MoWTa2N4 in No. 156, neutral antisite W on the Ta sublattice (site 2 of 2), 32-atom cell; r2SCAN+rVV10 (remark: doubtful: the cells may differ in a second way, such as a distortion that only some of them made, so their differences needn't come from the stated change); mean density of states in a window of roughly ±0.4 eV centred on E_F: 0.277 states/eV per atom
In4Al4S7I in P1, close pair; DFT (r2SCAN); mean density of states in a window of roughly ±0.4 eV centred on E_F: 0.055 states/eV per atom
Ni3PdCo3 in No. 107; DFT-PBEsol; mean density of states in a window of roughly ±0.4 eV centred on E_F: 1.232 states/eV per atom; spin polarization near E_F: -63.86 %; maximum local spin moment: 1.811 μB
AlSc2Si2 in No. 127, Ge dopant on an Al site, 1 in 6; HSE12; mean density of states in a window of roughly ±0.4 eV centred on E_F: 0.294 states/eV per atom
Ge2SbSe3 in No. 2, neutral Sb self-interstitial, 36-atom cell; mBEEF; mean density of states in a window of roughly ±0.4 eV centred on E_F: 0.166 states/eV per atom
Sn4AuCo2 in No. 166; hybrid DFT (HSE06); mean density of states in a window of roughly ±0.4 eV centred on E_F: 0.387 states/eV per atom
ZnCuHf in No. 157, Mg dopant on a Zn site, 1 in 9; DFT-PBEsol; mean density of states in a window of roughly ±0.4 eV centred on E_F: 0.633 states/eV per atom
rock-salt TiN, Ce dopant on a Ti site, 1 in 16; DFT-PBEsol; mean density of states in a window of roughly ±0.4 eV centred on E_F: 0.414 states/eV per atom
Al8CuPt2Ir in No. 21, neutral Pt vacancy defect (next to 8 Al and 2 Ir), 36-atom cell; DFT (r2SCAN); mean density of states in a window of roughly ±0.4 eV centred on E_F: 0.376 states/eV per atom
Al3Cu2 in No. 164, Sb dopant on an Al site (6-fold site), 1 in 18; vdW-DF-cx; mean density of states in a window of roughly ±0.4 eV centred on E_F: 0.282 states/eV per atom
tetragonal MoGe2, Al dopant on a Ge site, 1 in 18; GAM; mean density of states in a window of roughly ±0.4 eV centred on E_F: 0.268 states/eV per atom
Zr2NiAl8 in P4/mmm, Mn substituting for Ni, 1 in 4; HISS; mean density of states in a window of roughly ±0.4 eV centred on E_F: 0.288 states/eV per atom
Fe5B2Si in I4/mcm, Al substituting for B, 1 in 8; DFT-PBEsol (remark: doubtful: it relaxed to a cell whose proportions differ from the given one's by over 8%); mean density of states in a window of roughly ±0.4 eV centred on E_F: 0.909 states/eV per atom; spin polarization near E_F: -37.94 %; total spin moment m_s of the cell: 30.53 μB; maximum local spin moment: 1.950 μB
Al8Mn4Y in No. 139; DFT (r2SCAN); mean density of states in a window of roughly ±0.4 eV centred on E_F: 0.586 states/eV per atom
Zr2Hf3Se7Te3 in No. 156, I dopant on a Se site (site 6 of 7), 1 in 21; r2SCAN+SOC; mean density of states in a window of roughly ±0.4 eV centred on E_F: 0.238 states/eV per atom
Rh5Ge2Si in No. 55; HISS; mean density of states in a window of roughly ±0.4 eV centred on E_F: 0.363 states/eV per atom